{"compound": "LaScV2O8", "space_group": "I-4m2", "method": "DFT (PBEsol)", "energy of formation [eV/atom]": -2.91}
{"compound": "Sc2ZnAl2", "space_group": "P4/mbm", "method": "HSE06 hybrid DFT", "remark": "doubtful: it includes the strain energy of another functional's geometry", "energy of formation [eV/atom]": -0.45}
{"compound": "NaCdAs", "space_group": "Pnma", "method": "PET-MAD-S 1.6 (machine-learned potential)", "energy of formation [eV/atom]": -0.51}
{"compound": "AcAt3", "space_group": "P63/m", "method": "HSE06 hybrid DFT", "energy of formation [eV/atom]": -1.96}
{"compound": "In3Ga3PAs5", "space_group": "Cm", "method": "HSE06 hybrid DFT", "energy of formation [eV/atom]": -0.38}
{"compound": "BaSr2Sc2O6", "space_group": "I4/mmm", "method": "DFT (PBEsol)", "energy of formation [eV/atom]": -3.15}
{"compound": "Co3Si", "space_group": "Pm-3m", "method": "MACE-MPA-0 (machine-learned potential)", "energy of formation [eV/atom]": -0.26}
{"compound": "Sc3Au2Al4", "space_group": "C2/m", "method": "BLYP", "remark": "doubtful: it includes the strain energy of another functional's geometry", "energy of formation [eV/atom]": -0.67}
{"compound": "Ca2Nb4IrPt3", "space_group": "Amm2", "method": "PET-OMAD-S (machine-learned potential)", "remark": "doubtful: it relaxed to a cell whose proportions differ from the given one's by over 8%", "energy of formation [eV/atom]": -0.36}
{"compound": "AgLi2AsTe4", "space_group": "I-42m", "method": "optB86b-vdW", "remark": "doubtful: it includes the strain energy of another functional's geometry", "energy of formation [eV/atom]": -0.26}
{"compound": "Sc2IrRu3As4", "space_group": "C222", "method": "SevenNet-0 (machine-learned potential)", "energy of formation [eV/atom]": -0.61}
{"compound": "Ba3HfZr2P6", "space_group": "C2/m", "method": "DFT-LDA", "remark": "doubtful: it includes the strain energy of another functional's geometry", "energy of formation [eV/atom]": -1.19}
{"compound": "LaPtAuAl2", "space_group": "P4/nmm", "method": "PET-OMAD-S (machine-learned potential)", "energy of formation [eV/atom]": -0.93}
{"compound": "RbMgSb", "space_group": "P4/nmm", "method": "DFT (PBEsol)", "energy of formation [eV/atom]": -0.58}
{"compound": "Ti5MoZn4", "space_group": "P4/mmm", "method": "HSE06 hybrid DFT", "remark": "doubtful: it includes the strain energy of another functional's geometry", "energy of formation [eV/atom]": -0.17}
{"compound": "Pd5Ag2Cu2Sn3", "space_group": "Imm2", "method": "HSE06 hybrid DFT", "remark": "doubtful: it includes the strain energy of another functional's geometry", "energy of formation [eV/atom]": -0.41}
{"compound": "SrCa4Ag2", "space_group": "P2_1/m", "method": "HSE06 hybrid DFT", "remark": "doubtful: it includes the strain energy of another functional's geometry", "energy of formation [eV/atom]": -0.14}
{"compound": "Au3Ag4In2", "space_group": "C2/m", "method": "r2SCAN meta-GGA", "energy of formation [eV/atom]": -0.13}
{"compound": "Cu2InGaS4", "space_group": "I-42m", "method": "DFT (PBEsol)", "energy of formation [eV/atom]": -0.57}
{"compound": "TiNi (titanium nickelide)", "space_group": "Cmcm", "method": "r2SCAN+rVV10", "energy of formation [eV/atom]": -0.39, "measured": "TiNi (phase not stated): formation enthalpy -67 kJ/mol, or -0.347 eV/atom (298 K)"}
{"compound": "YF3 (yttrium(III) fluoride)", "space_group": "P-3c1", "method": "SevenNet-l3i5 (machine-learned potential)", "energy of formation [eV/atom]": -4.11, "measured": "YF3 (Pnma): formation enthalpy -1718.4 kJ/mol, or -4.4525 eV/atom (298 K)"}
{"compound": "Ba2HfSe4", "space_group": "P2_1/m", "method": "r2SCAN+rVV10", "energy of formation [eV/atom]": -2.00}
{"compound": "Ni9Ag2AuC3", "space_group": "P-3m1", "method": "r2SCAN meta-GGA", "remark": "doubtful", "energy of formation [eV/atom]": 0.10}
{"compound": "K2S2O5", "space_group": "P2_1/m", "method": "SevenNet-l3i5 (machine-learned potential)", "energy of formation [eV/atom]": -1.61, "measured": "formation enthalpy -362.6 kcal/mol (298 K)"}
{"compound": "Zr2TiSe3Te3", "space_group": "Cm", "method": "SCAN+rVV10", "remark": "doubtful: it includes the strain energy of another functional's geometry", "energy of formation [eV/atom]": -1.16}
{"compound": "ZrSe2Br2", "space_group": "P-1", "method": "r2SCAN+D3(BJ)", "energy of formation [eV/atom]": -1.41}
{"compound": "Ba2Mg6SiGe2", "space_group": "Amm2", "method": "LAK", "energy of formation [eV/atom]": -0.28}
{"compound": "IrSi (iridium monosilicide)", "space_group": "P2_1/c", "method": "DFT (PBEsol)", "energy of formation [eV/atom]": -0.70, "measured": "IrSi (Pnma): formation enthalpy -134 kJ/mol (298 K)"}
{"compound": "Ba3Zn2Sn4", "space_group": "C2/m", "method": "r2SCAN meta-GGA", "energy of formation [eV/atom]": -0.66}
{"compound": "Ti2Nb2C3N", "space_group": "R-3m", "method": "vdW-DF3-opt2", "remark": "doubtful: it includes the strain energy of another functional's geometry", "energy of formation [eV/atom]": -1.07}
{"compound": "InSbO3", "space_group": "R-3", "system": "sheet, 1 layer", "method": "MS0", "remark": "doubtful: it includes the strain energy of another functional's geometry", "energy of formation [eV/atom]": -1.52}
{"compound": "MoNi3", "space_group": "P6_3/mmc", "method": "BEEF-vdW", "remark": "doubtful: it includes the strain energy of another functional's geometry", "energy of formation [eV/atom]": -0.01}